First-principles data

At the r2SCAN level, FeB-type manganese monoboride [Pnma] (ferromagnetic alignment) shows a maximum site-projected spin moment of 2.205 Bohr magnetons. At the PBEsol+SOC level, Tl$_{2}$PuCl$_{6}$ [P$\bar{3}$m1] shows a maximum site-projected spin moment of 3.834 Bohr magnetons and a maximum absolute m$_{orb}$ over all atomic sites of 3.029 Bohr magnetons. According to HSE06, RuCs2Cl5Br [I4mm, tetragonal] (uniaxially strained by -1.5% along [100]) has a maximum site-projected spin moment of 1.655 Bohr magnetons. According to vdW-DF2, TiMoNbO$_{6}$ [P$\bar{3}$1c] (remark: not the ground state) has a maximum site-projected spin moment of 2.136 Bohr magnetons. At the r2SCAN level, CdMoF6 [R-3] shows a maximum site-projected spin moment of 1.281 Bohr magnetons. At the HSE06 level, Pb2FeMoO6 [P4/mmm] (remark: doubtful) shows a maximum site-projected spin moment of 4.177 Bohr magnetons. At the HSE06 level, Cu2MnSbS4 [Fmm2] (spins parallel) shows a maximum site-projected spin moment of 4.233 Bohr magnetons. At the HSE06 level, Cs$_{4}$IrS$_{4}$ [C2/m] (under uniaxial strain of +3% in the [100] direction, other dimensions fixed) (remark: not the ground state) shows a maximum site-projected spin moment of 1.478 Bohr magnetons, a strain energy of 2.835 meV/atom and a uniaxial stress (+ tensile, − compressive) of 0.795 GPa. According to B3PW91, MgNiC$_{2}$O$_{6}$ [R$\bar{3}$] has a maximum site-projected spin moment of 1.726 Bohr magnetons. At the mBEEF level, Cs$_{3}$NiO$_{2}$ [P4$_{2}$/mnm] shows a maximum site-projected spin moment of 0.871 Bohr magnetons. At the HSE06 level, FeNiF$_{6}$ [R$\bar{3}$] (at the lattice parameters of FePdF$_{6}$) shows a maximum site-projected spin moment of 4.167 Bohr magnetons. At the HSE06 level, LiOsCl$_{6}$ [R$\bar{3}$m] (pressurized to 1 GPa) shows a maximum site-projected spin moment of 2.180 Bohr magnetons.